Computed values

According to r²SCAN+SOC, a neutral Ga-on-Pd antisite in trigonal Y2Pt3PdGa2 (P3m1, #156) (32-atom cell) has a density of states N(E) averaged over approximately EF ± 0.4 eV of 0.445 states/eV per atom. At the PBEsol level, Cu on the Ni site in tetragonal ZrNiSi (P4/nmm, #129) (1 in 8) shows a density of states N(E) averaged over approximately EF ± 0.4 eV of 0.591 states/eV per atom.